Simulation summary

## ThRh5As2 (Immm), neutral Th vacancy
DFT (r2SCAN) results
change of the net moment by a vacancy: 0.00 μB

## Ba2HfS4 (I4/mmm), neutral S vacancy
r²SCAN+rVV10 results
change of the net moment by a vacancy: 0.00 μB

## monoclinic AlGa2AsSe3 (Cm), neutral Al vacancy
DFT (r2SCAN) results
change of the net moment by a vacancy: 0.00 μB

## Li7Nb12O24 (P-1), neutral O vacancy
DFT (r2SCAN) results
change of the net moment by a vacancy: -0.98 μB

## orthorhombic SrFe2O9P2 (Pnma), neutral O vacancy
r²SCAN+U results
change of the net moment by a vacancy: 0.00 μB

## hexagonal perovskite Ir2NiBa3O9, neutral O vacancy
DFT (r2SCAN) results
change of the net moment by a vacancy: -2 μB

## orthorhombic AlZr4N2 (Cmcm), neutral N vacancy
DFT (r2SCAN) results
change of the net moment by a vacancy: 0.00 μB

## tetragonal Pt2MnTa (I4/mmm), neutral Mn vacancy
DFT (r2SCAN) results
change of the net moment by a vacancy: 2.18 μB

## Ni5O8 (R-3m), neutral Ni vacancy
r²SCAN+U results
change of the net moment by a vacancy: 0.00 μB

## orthorhombic Zn2CdS3 (Cmc21), neutral Zn vacancy
r²SCAN+rVV10 results
change of the net moment by a vacancy: 0.00 μB

## tetragonal Pt2MnTi (P4/mmm), neutral Pt vacancy
DFT (r2SCAN) results
change of the net moment by a vacancy: -0.19 μB

## monoclinic Al5Ir3 (C2/c), neutral Ir vacancy
DFT (r2SCAN) results
change of the net moment by a vacancy: 0.00 μB

## YZr4N6 (Cmcm), neutral N vacancy
DFT (r2SCAN) results
change of the net moment by a vacancy: 0.00 μB

## SrAuCd (Pnma), neutral Sr vacancy
DFT (r2SCAN) results
change of the net moment by a vacancy: 0.00 μB

## monoclinic NbTi5O12 (C2/m), neutral O vacancy
DFT (r2SCAN) results
change of the net moment by a vacancy: 3.16 μB

## Ba3Hf2O7 (I4/mmm), neutral Hf vacancy
DFT (r2SCAN) results
change of the net moment by a vacancy: 0.00 μB

## stannite copper cadmium germanium sulfide, neutral Cu vacancy
DFT (r2SCAN) results
change of the net moment by a vacancy: 0.00 μB

## SrIn2P2 (P63/mmc), neutral In vacancy
r²SCAN+rVV10 results
change of the net moment by a vacancy: 0.00 μB

## calcite-type aluminum orthoborate (R-3c), neutral O vacancy
r²SCAN+rVV10 results
change of the net moment by a vacancy: 0.00 μB

## trigonal Ir2GaO6 (P321), neutral O vacancy
DFT (r2SCAN) results
change of the net moment by a vacancy: 1.77 μB

## tetragonal CdRu2Tm3 (P4/mmm), neutral Tm vacancy
DFT (r2SCAN) results
remark: 4f moments left out
change of the net moment by a vacancy: 0.00 μB

## hexagonal BaLiSb (P63/mmc), neutral Ba vacancy
r²SCAN+rVV10 results
change of the net moment by a vacancy: 0.00 μB

## chalcopyrite copper aluminum diselenide, neutral Cu vacancy
DFT (r2SCAN) results
change of the net moment by a vacancy: 0.00 μB

## orthorhombic Ti2PbO5 (Pmmn), neutral Ti vacancy
r²SCAN+rVV10 results
change of the net moment by a vacancy: 2 μB